First-principles data

GeBi2Te4, 2D sheet, uniaxial strain ε_xx = +1%, x ∥ shortest lattice vector
functional: PET-MAD-S 1.6 (machine-learned potential)
energy relative to the unstrained structure: 0.508 meV per atom
2D uniaxial stress σ (positive in tension): 0.693 N/m

trigonal ordered MoS1.5Te0.5 [P3m1, no. 156]
functional: PET-OMat-S+D3(BJ) (machine-learned potential)
cell volume per atom: 18.9 A^3/atom

orthorhombic GaTa [Cmmm, no. 65]
functional: MACE-MPA-0 (machine-learned potential)
remark: without LO-TO splitting
highest Γ-point phonon frequency: 196 cm-1

tetragonal Sr3HfTi2O9 [P4/mmm, no. 123]
functional: LAK
hole effective mass (harmonic mean over directions): 1.293 mₑ